{"formula": "Pb4SnS4Se", "sg": "R-3m", "xc": "r2SCAN", "lowest Γ-point phonon frequency excluding acoustic modes (imaginary reported as negative) [cm^-1]": -43.49}
{"formula": "NaICl2", "sg": "C2/c", "case": "+1% biaxial strain in the (001) plane", "xc": "PBE0", "lowest Γ-point phonon frequency excluding acoustic modes (imaginary reported as negative) [cm^-1]": 31.69}
{"formula": "NiRhF6", "sg": "R-3", "case": "+1.2% biaxial strain in the (0001) plane", "xc": "PBEsol", "lowest Γ-point phonon frequency excluding acoustic modes (imaginary reported as negative) [cm^-1]": 136.0}
{"formula": "Ti2GeSi", "sg": "Amm2", "xc": "PET-OMat-S (machine-learned potential)", "θD from the mean sound velocity [K]": 359.5}
{"formula": "Mn3Si", "sg": "Fm-3m", "xc": "r2SCAN", "D(E) averaged from about 0.2 eV below to about 0.2 eV above EF [states/eV per atom]": 0.438, "⟨vF⟩ [10⁵ m/s]": 2.921, "spin polarization near EF [%]": -90.60}
{"formula": "ordered Mg0.5Zn1.5Pd", "sg": "P6/mmm", "xc": "HSEsol", "cell volume per atom [Å^3/atom]": 15.8}
{"formula": "SrZn2F6", "sg": "P-31m", "case": "-2% uniaxial strain along [1-100]", "xc": "PBEsol", "remark": "without LO-TO splitting", "maximum zone-center phonon frequency (no LO-TO splitting) [cm^-1]": 441}
{"formula": "TiNb2MoN4", "sg": "Pmm2", "xc": "r²SCAN+SOC", "cell volume per atom [Å^3/atom]": 10.2}